DFT results

| crystal | space group | system | method | remark | result |
|---|---|---|---|---|---|
| yttrium selenide Y5Se7 | C2/m, No. 12 | - | r²SCAN+rVV10, for the best-conducting or the mean polarisation | - | E_pl of the lowest plasmon mode (best-conducting or average polarization) 1.08 eV |
| 1T-PtS2 | P-3m1, No. 164 | - | HSE06 with spin-orbit coupling | - | E_inv (HSE06, negative for inverted bands) 2.03 eV; HSE06+SOC band gap 0.86 eV; HSE06 topologically non-trivial gap 0.00 eV |
| Cu2BeSiS4 | I-42m, No. 121 | - | DFT-r2SCAN | - | maximum directional lattice thermal conductivity at 300 K from the Boltzmann transport equation with r2SCAN 10.42 W/m-K |
| Cu2AlBSe4 | I-4, No. 82 | gap: own, wavelength: 589, thickness: 500 | r²SCAN with independent particles and r²SCANh's gap, at long wavelengths | - | long-wavelength refractive index (IPA) 2.674; Δn(ω→0) in the IPA 0.013 |
| intermetallic DyMgPd | P-62m, No. 189 | - | DFT-r2SCAN | - | modulus of rigidity (G) 18 GPa; Young's modulus E 49 GPa |
| Ruddlesden-Popper Sr2TiO4 | I4/mmm | (001) surface | DFT-r2SCAN | - | surface energy γ 0.76 J m⁻² |
| calcium titanium oxide Ca2Ti3O8 | C2/m, No. 12 | - | DFT-r2SCAN | - | maximum directional lattice thermal conductivity at 300 K from the Boltzmann transport equation with r2SCAN 3.14 W/m-K |
| M-type GdTaO4 | C2/c | - | DFT-r2SCAN | without scattering by spins | lattice thermal conductivity along the a axis at 300 K from the Boltzmann transport equation with r2SCAN 6.22 W/m-K; lattice thermal conductivity along the b axis at 300 K (BTE, r2SCAN) 4.34 W/m-K; lattice thermal conductivity along the c axis at 300 K (BTE, r2SCAN) 6.26 W/m-K; lattice contribution to the thermal conductivity at 300 K (directional average, single isotope per element, r2SCAN + BTE) 5.49 W/m-K; κ_lat along the highest-conductivity axis (T = 300 K, r²SCAN) 6.34 W/m-K |
| CrB-type HfAl(0 4 1) slab | - | - | DFT-r2SCAN | - | surface energy γ 1.99 J m⁻² |
| rubidium silver scandium telluride RbAg2Sc3Te6 | C2/m, No. 12 | - | DFT-HSE06 | - | theoretical min. direct gap 1.42 eV |
| strontium zinc oxide SrZn2O3 | Immm, No. 71 | carriers: electrons | HSE06 with spin-orbit coupling where it matters, at 300 K | - | electron density-of-states effective mass (HSE06) 0.31 m_e |
| Ti5CN4 | R-3m, No. 166 | - | DFT-r2SCAN | - | unscreened plasma frequency ω_p from the r²SCAN functional 6.48 eV; ρ(300 K) for 8 nm × 8 nm wire from r2SCAN 28.2 μΩ-cm; phonon-limited resistivity at 77 K from the Ziman formula (r2SCAN) 1.28 μΩ-cm; Drude relaxation time at 300 K (r2SCAN) 6.1 fs; temperature coefficient of resistivity (TCR) due to electron-phonon scattering at 300 K, calculated with r2SCAN 0.450 % per K; resistivity anisotropy ρ_max/ρ_min (r2SCAN) 1.06 |